Simulation summary

(100)-oriented orthorhombic Sc5Si2Te2 surface [#64], 14.2 Å slab
functional: DFT-HSE06
calculated energy band gap: 0.00 eV

monoclinic ZnHgCd2S4 [#6], Cu dopant on a Hg site (CuHg), 1/4 substitution
functional: DD-r2SCANH
remark: doubtful
calculated largest energy gap near the Fermi level: 1.024 eV

(110)-oriented tetragonal AuPtTi surface [#107], 7.1 Å slab
functional: DFT-PBEsol
near-Fermi-level density of states (DOS, window half-width ≈ 0.2 eV): 0.690 states/eV per atom

rhombohedral W8ZnN9 [#160], widely separated impurity pair
functional: DFT-r2SCAN
remark: doubtful: the cell, or its vacuum, may be too small for this result
pair interaction energy E_int (negative values indicate attraction): 0.168 eV

tetragonal Bi2FeO6 [#136], Sn dopant on a Bi site (SnBi), 1/8 substitution
functional: DFT-HSE06
net spin magnetization integrated over the cell: 9.339 μB
highest spin magnetic moment among all atomic sites: 3.769 μB

monoclinic Ga5Zn2Ag4 [#12]
functional: DFT-HSE06
remark: doubtful: it includes the strain energy of another functional's geometry
enthalpy of formation: 0.00 eV/atom

Ir3PtNi4Si8 [Pm], neutral Si vacancy (site 6 of 8), 32-atom cell
functional: mBEEF
near-Fermi-level density of states (DOS, window half-width ≈ 0.4 eV): 0.315 states/eV per atom

orthorhombic Al3Ga2InAs6 [#25], neutral In-on-As antisite (InAs) (next to 4 Al), 24-atom supercell, elemental reference states
functional: DFT-HSE06
remark: doubtful: it includes the strain energy of another functional's geometry
formation energy: 3.88 eV

orthorhombic NbHf3CN2 [#44]
functional: DFT-r2SCAN
near-Fermi-level density of states (DOS, window half-width ≈ 0.2 eV): 0.415 states/eV per atom

Sc4ZrRh5 [P4/mmm]
functional: DFT-r2SCAN
cell volume per atom: 16.8 A^3/atom

Al3Ga2N3As2 [C2]
functional: DFT-PBEsol
B_0: 123 GPa

MgHfPt2Sb2 [Fdd2], neutral Mg-on-Pt antisite, 24-atom cell, from the pure elements
functional: DFT-HSE06
remark: doubtful: it includes the strain energy of another functional's geometry
formation energy: 5.04 eV

FeBi2F8 [C2/m], (010) surface, 11.0 Å film
functional: SevenNet-l3i5 (machine-learned potential)
E_surf: 0.34 J m-2

Ti2NbAl3 [Cmmm], (010) surface, 11.9 Å film
functional: DFT-HSE06
calculated energy band gap: 0.00 eV

tetragonal Pd8Sc2Te [#123]
functional: DFT-HSE06
near-Fermi-level density of states (DOS, window half-width ≈ 0.4 eV): 0.224 states/eV per atom

orthorhombic Al2Pd [#62], Au dopant on a Pd site (AuPd), 1/8 substitution
functional: DFT-PBEsol
near-Fermi-level density of states (DOS, window half-width ≈ 0.4 eV): 0.248 states/eV per atom